Simulation summary

When Mg2Rh4AlSi in P4/mmm is calculated with r2SCAN meta-GGA (remark: doubtful), the energy of mixing from MgRh2Si and MgRh2Al in the Fm-3m structure is -37.67 meV/atom.